Calculated properties

crystal & space group & case & method & remark & result \\
\hline
8-formula-unit perovskite SrZrO3 cell containing 1 Y and 1 Ta in place of Zr atoms & - & lowest-energy arrangement found, stress-free relaxation, SG P-1, pseudocubic axes chosen so a ≤ b ≤ c, single domain at 0 K with strain fixed & PBEsol & the same calculation in r2SCAN+rVV10 missed its lab check & lowest principal static dielectric constant 34.2; second-largest principal static dielectric constant 45.2; max. principal static k-value 50.9 \\
amorphous In-Ga-Zn-O (In:Ga:Zn = 1:4:1) & - & O atom (bonded to 3 Ga and 1 Zn; 3.29 Å from the defect) at interstitial H (charge +1; as a hydroxyl; nearest metals Zn at 2.5 Å, Ga at 2.6 Å, In at 2.6 Å, Ga at 2.8 Å and Ga at 2.8 Å) & r²SCAN & such values missed their lab check; a learned potential made the glass; includes a lasting rearrangement of the glass & oxygen-17 quadrupolar coupling C_Q 3.75 MHz; quadrupolar asymmetry parameter η_Q 0.73 \\
monoclinic ZrO2 & P21/c, monoclinic & (N(O)–Al(Zr)) defect complex, charge +1, spin 1/2, on the O site with 3 Zr at a mean 2.09 Å, about C1 symmetry, nucleus: N with 1 O at 1.39 Å, 1 Al at 1.93 Å and 1 Zr at 2.24 Å, part of the defect and with the most spin & r2SCAN on HSE06 geometries & this charge is never the stable one; in a test radical the isotropic part was over 25% off the all-electron value & ¹⁴N Fermi contact hyperfine constant 56.9 MHz; axial part b of the ¹⁴N hyperfine interaction (A∥ = a_iso + 2b) 41.6 MHz \\
wurtzite AlN & P63mc & vanadium (V, which isn't a vacancy) on Al's site, charge 0, spin 1, about C3v symmetry, nucleus: V with 4 N at 1.96 to 2.01 Å, part of the defect and with the most spin & DD-PBE0 on HSE06 geometries & transition-metal guests' couplings missed their lab check; the orbital term is left out, and may be large & isotropic ⁵¹V hyperfine coupling constant -94.6 MHz; vanadium-51 axial hyperfine parameter b (with A∥ = a + 2b) 12.1 MHz \\
clean Si(001)-2×1 with +1.5% in-plane biaxial strain & - & reaction SiH2Cl2(g) → SiHCl2* + H* (dissociative adsorption) at the two atoms of one dimer (bare Si and bare Si), 2.44 nm² supercell & HSE06-D3(BJ)//r2SCAN+rVV10 & not checked against measurements & ΔE_ads before reaction (negative if bound) -0.69 eV \\
Ge(111) surface with each topmost Ge atom bonded to one H atom & - & etch step (*Ge)GeHF2 + HF(g) + H2O(g) → *GeH + GeHF3(g) + H2O(g) (HF breaking the last Ge-Ge back bond, with H2O as the proton's relay), cell area 1.25 nm² & r2SCAN+rVV10 & - & ZPE correction to E_a (adsorbed state → TS) -0.12 eV; zero-point correction to the barrier measured from the separated reactants 0.05 eV; ΔZPE for co-adsorption of both molecules prior to reaction 0.17 eV; zero-point correction ΔE_ZPE to the energy of reaction from isolated reactants to isolated products 0.00 eV \\
amorphous In-Ga-Zn oxide (In:Ga:Zn = 2:1:1) & - & O atom (neighbours Ga at 1.86 Å (which has 4 O), Ga at 1.98 Å (5 O), In at 2.19 Å (6 O)), defect-free, quenched sample 6, 1 eV broadening, energy scale calibrated to ZnO's measured peak & r2SCAN with half a core hole & not checked against measurements; a learned potential made the glass & oxygen K-edge photoabsorption cross section at peak 1 of 4 1.13 Mb; oxygen K-edge photoabsorption cross section at peak 2 of 4 1.16 Mb; O K-edge absorption cross section at the 3rd of 4 peaks 0.77 Mb; peak absorption cross section σ_peak at the oxygen K edge (4th peak out of 4) 0.49 Mb \\
amorphous In-Ga-Zn oxide (In:Ga:Zn = 2:1:3) & - & O atom (bonded to 2 In and 1 Zn; 2.67 Å from the defect) at an O vacancy holding one H (charge +1; as H on metal; the missing O was bonded to 3 In; nearest metals In at 2.1 Å, In at 2.2 Å, In at 2.6 Å, Ga at 2.7 Å and Ga at 3.2 Å) & HSE06 on r2SCAN geometries & such values missed their lab check; a learned potential made the glass & oxygen-17 quadrupolar coupling C_Q 5.36 MHz \\
α-GaN & - & (Fe(Ga)–Cd(Ga)) defect complex, charge -1, spin 5/2, about Cs symmetry, nucleus: N with 1 Fe at 1.90 Å, 2 Ga at 1.90 Å and 1 Cd at 2.19 Å, 1.9 Å from the atom with the most spin & DD-PBE0 on HSE06 geometries & - & ¹⁴N Fermi contact hyperfine constant 5.98 MHz; axial part b of the ¹⁴N hyperfine interaction (A∥ = a_iso + 2b) 0.81 MHz; e²Qq/h (¹⁴N) 0.65 MHz; net unpaired spin inside the atomic Voronoi polyhedron 0.232 electrons \\
acid dissociation [Y(NO3)(H2O)7]²⁺ ⇌ [Y(NO3)(OH)(H2O)5]⁺ + H2O + H⁺ in water & - & ligand, in any protonation state: nitrate & PBE0-D3(BJ)/SMD//B3LYP-D4 with no outer waters and a literature proton hydration energy & the same calculation in ωB97M-V/SMD missed its lab check; the method's mean absolute error on like measurements is 4.1 log units & acidity constant pK_a at 25 °C 6.5 \\
isolated Ag adatom on strained Al(111) (in-plane ε_xx = ε_yy = −1.5%) & - & - & r2SCAN+rVV10 & - & shortest adatom–Al bond length at the global-minimum site 2.59 angstrom; vertical adatom height in the most favourable adsorption site, referenced to the clean surface's outermost atom 1.95 angstrom; absolute value of the Hirshfeld-projected spin moment on the adatom, most stable site 0.00 Bohr magnetons; ΔE_hcp-fcc 0.012 eV \\
Ca_W defect in a free-standing 2H-WS2 monolayer & - & - & HSE06 & such sites, shapes and spins missed their lab check & total spin magnetization for charge state +1 1 Bohr magnetons; d_min(Ca–S) in charge state +1 2.62 angstrom; Ca Bader charge, charge state +1 1.36 e; d_min(Ca–S) in charge state 0 2.62 angstrom; Ca Bader charge, charge state 0 1.35 e; total spin magnetization for charge state -1 1 Bohr magnetons \\
reaction (CH3)2NNH2* + O* → CH3N(CH2)NH2* + OH* on Mo(110) precovered with 10.7 O per nm² & - & supercell area of 1.12 nm² & rev-vdW-DF2 & this method missed its lab check on clean surfaces' barriers; the layer rearranges into a higher form than its reference, and a lower one may exist; the layer has a lower arrangement that the search missed & E_a relative to separately adsorbed reactants 2.06 eV \\
dissociation of adsorbed CH3OH to adsorbed CH3O and H on Ir(111) with 1.9 preadsorbed acetylacetonate ligands per nm² & - & 1.61 nm² cell, acac: acetylacetonate & harmonic transition-state theory on rev-vdW-DF2 & this method missed its lab check on clean surfaces' barriers; the barrier may be too high, as the path starts above the reactants' lowest state; any barrier to entering the layer is left out & log10(reaction probability per collision from the gas) at 300 °C, site blocking by the layer ignored -2.5 \\
α-cristobalite SiO2(101) surface with 4.9 single silanol groups per nm² & - & C atom (in C7H9MgO3; bonded to H, O and 2 C) of the adsorbed product of the step O-Mg(EtCp)* + O3 → O-Mg(EtCpO3)* (earlier: Mg(EtCp)2 binds at O-H and loses EtCp as EtCpH), coverage = 0.61/nm2 & r2SCAN ΔSCF on r2SCAN+rVV10 geometries & its lab check passed, but had no case like this; the product may have lower forms & BE(C 1s) relative to E_vac of the surface prior to adsorption (single-line experimental calibration) 291.21 eV \\
Pca2₁ HfO2 with 6.25% Ag on cation sites, compensated by vacancies on 4.69% of O sites & - & 0 GPa, Hf30Ag2O61 quasirandom supercell, single configuration, single domain, 1-axis on the long axis, 3-axis on the polarization vector as defined from cubic fluorite & PBEsol & not checked against measurements & effective d33,f of a film clamped by its substrate, along c -1.91 pm/V \\
reaction Cu(acac)2* → Cu(CH3C(O)CHC(CH2)O)(acac)* + H* on Al/Cu-terminated θ-CuAl2(101) & - & acac: acetylacetonate & r2SCAN+rVV10//rev-vdW-DF2 & this method puts whole depositions too far uphill & Δ_rE for separately adsorbed species 0.02 eV \\
Ti(CH2)Cl3 adsorbed on Si/Ti-terminated C54-TiSi2(131) (axes a < b < c) & - & - & RPBE//rev-vdW-DF2 & the same calculation in rev-vdW-DF2 missed its lab check; some starts fell apart, so it may be short-lived & formation energy (reference phases: Ti(s), CH4(g), HCl(g), H2(g)) -4.25 eV \\
gas-phase dissociative ionization e⁻ + MgCp2(OH2) → MgCp(OH2) + Cp⁺ + 2 e⁻ & - & - & B2GP-PLYP-D3(BJ)//ωB97X-D3(BJ) & not checked against measurements & thermochemical threshold at 0 K 11.61 eV \\
Ta2C & P-3m1, trigonal & vacancy-assisted gold migration, Ta-site species + V_Ta pair, chemical-potential range cut off by elemental precipitation or spontaneous vacancies, stability against other compounds not imposed & RPBE on r2SCAN geometries & the same calculation in r2SCAN missed its lab check; diffusion in real samples may be far faster & activation energy for diffusion including vacancy formation in the tantalum-rich limit 7.24 eV; activation energy for diffusion including vacancy formation in the carbon-rich limit 6.24 eV \\
a-In-Zn-O (cation ratio In:Zn = 1:2) & - & O atom (bonded to 1 In and 3 Zn; 3.42 Å from the defect) at an O vacancy (charge 0; the missing O was bonded to 2 In and 2 Zn; nearest metals Zn at 2.1 Å, Zn at 2.2 Å, In at 2.3 Å, In at 2.6 Å and Zn at 3.3 Å) & HSE06 on r2SCAN geometries & such values missed their lab check; a learned potential made the glass & oxygen-17 quadrupolar coupling C_Q 1.66 MHz \\
Sr/Ta co-substituted HfO2 (monoclinic, P21/c) with cation fractions of 6.25% and 12.5%, respectively & - & fully relaxed, single Hf26Ta4Sr2O64 SQS & PBEsol & not checked against measurements & minimum pseudocubic lattice parameter 5.120 angstrom; intermediate edge length of the pseudocubic cell 5.192 angstrom; longest pseudocubic lattice parameter 5.275 angstrom \\
substitutional Te on one Se site with an adjacent Se vacancy on the opposite side of free-standing monolayer 2H-WSe2 & - & - & HSE06 & a lower bound, as the guest's own compounds aren't counted; not checked against measurements & formation energy of the neutral defect (W-rich, Te from solid Te) 1.90 eV; formation energy of the neutral defect (Se-rich, Te from solid Te) 3.84 eV \\
orthorhombic (Pca2_1) ZrO2(001) ferroelectric capacitor with Ru(0001) electrodes at zero bias & - & 8 cation planes thick, hcp Ru strained to fit the film, abrupt single-domain model, polarization counted from cubic fluorite, polarized from bottom to top, with one O moved from the film's outermost layer into the electrode at the bottom interface, one per 80 Å², neutral cell, planes counted from the interface that the polarization points away from & r2SCAN+rVV10 & not checked against measurements; the electrode is strained by up to 5.5% & plane-resolved DOS at E = E_F in cation plane no. 7 0.0060 per eV per cation; plane-resolved DOS at E = E_F in cation plane no. 8 0.13 per eV per cation \\
gas-phase dissociation Rh(allyl)(CO)2 → Rh(allyl)(CO) + CO & - & - & CCSD(T)//ωB97X-D3(BJ) & not checked against measurements & dissociation energy at 0 K 1.90 eV \\
vapor-phase ligand metathesis of TiH2Cl2 with AlH3 giving TiH3Cl and AlH2Cl & - & - & collision-limit rate theory on ωB97M-V//ωB97X-D3(BJ) & not checked against measurements; no saddle was found, and the real rate may be far lower; the pair may be trapped as a complex & upper bound on log10(k_∞/cm³ molecule⁻¹ s⁻¹) at 100 °C -14.4; upper bound on log10(k_∞/cm³ molecule⁻¹ s⁻¹) at 200 °C -13.2; upper bound on log10(k_∞/cm³ molecule⁻¹ s⁻¹) at 300 °C -12.4; upper bound on log10(k_∞/cm³ molecule⁻¹ s⁻¹) at 400 °C -11.8 \\
3C-SiC & F-43m & Mn migration by the interstitial mechanism, path: the lowest for long-range travel, charge +1 & PBEsol & a change of spin could lower the barrier; not checked against measurements & lowest eigenvalue of the saddle-point elastic dipole tensor relative to the orientation-averaged ground state (positive for lattice expansion) -2.9 eV; intermediate principal value of the saddle-point elastic dipole tensor relative to the orientation-averaged ground state (positive = expansive) 8.8 eV; largest principal value of the saddle-point elastic dipole tensor relative to the orientationally averaged ground-state dipole tensor (positive for lattice expansion) 24.8 eV \\
amorphous Ga-Zn oxide (Ga:Zn = 2:1) & - & Ga atom (bonded to 4 O; to 5 O without the defect; 2.21 Å from the defect) at an O vacancy (charge +2; the missing O was bonded to 2 Ga and 1 Zn; nearest metals Ga at 1.9 Å, Ga at 2.2 Å, Zn at 2.5 Å, Ga at 3.4 Å and Ga at 3.5 Å) & r²SCAN & such values missed their lab check; a learned potential made the glass; the sign means little, as η is near 1 & ⁷¹Ga quadrupole coupling C_Q (eQV_zz/h) 19.8 MHz; quadrupolar asymmetry parameter η_Q 0.92 \\
amorphous In-Ga-Zn-O (In:Ga:Zn = 3:1:1) & - & In atom (bonded to 6 O; 3.40 Å from the defect) at interstitial H (charge +1; as a hydroxyl; nearest metals Zn at 2.4 Å, In at 2.6 Å, In at 2.7 Å, In at 2.8 Å and In at 3.4 Å) & r²SCAN & such values missed their lab check, which had only other elements; a learned potential made the glass & ¹¹⁵In nuclear quadrupole coupling constant (C_Q) 247 MHz; quadrupolar asymmetry parameter η_Q 0.58 \\
initially clean Cu(110) with 8.4 Cl atoms added per nm² & - & recoil ejection of CuCl from the surface, collective kick of the CuCl unit (shared ligands in) along the surface normal, outward, 7 Cu–Cu, 1 Cu–Cl and 2 Cl–Cu bonds to the surface, Cu at −1.82 Å relative to the highest atom, 0.72 nm² cell, 0 K & PBEsol on r2SCAN geometries & the same calculation in r2SCAN missed its lab check on differences between elements' cohesive energies & frozen-geometry removal energy E_rem of neutral CuCl 4.24 eV \\
amorphous In-Ga-Zn-O (In:Ga:Zn = 3:2:1) & - & In atom (neighbours O at 2.12, 2.13, 2.13, 2.17 and 2.18 Å; nearest metal Zn at 2.99 Å; 2.37 Å from the defect) at an O vacancy (charge +2; the missing O was bonded to 2 In and 1 Ga; nearest metals Ga at 2.1 Å, In at 2.4 Å, In at 2.4 Å, In at 3.5 Å and Ga at 3.7 Å) & r²SCAN & not checked against measurements; a learned potential made the glass; without the cell's charged background, about 0.2 eV higher per unit of positive charge; with the core hole its sign may differ & initial-state In 1s core-level binding energy shift relative to the In average in the defect-free film 0.18 eV; In 1s BE shift (initial state only, same atom, defective minus pristine) 0.67 eV \\
amorphous In-Ga oxide (In:Ga = 1:2) & - & Ga atom (bonded to 4 O at 1.78 to 1.87 Å), defect-free, quenched sample 8 & LAK on r2SCAN geometries & such values missed their lab check; a learned potential made the glass; the sign means little, as η is near 1 & ⁷¹Ga quadrupole coupling C_Q (eQV_zz/h) -17.9 MHz \\